Calculated properties

Within HSE06, N in an interstitial position in hexagonal MoSi2 (remark: this charge state isn't settled) is found to have a d_min(N–Si), q = -1 of 1.69 Å and a d_min(N–Si), q = -3 of 1.71 Å.